Computed values

DFT-r2SCAN gives cubic AgCuRhMg (F4̄3m, No. 216) a Drude plasma frequency of 5.23 eV, a root mean square (RMS) electron velocity on the Fermi surface of 8.26 ×10⁵ m/s and a product of electrical resistivity ρ and carrier mean free path λ of 15.1 ×10⁻¹⁶ Ω m².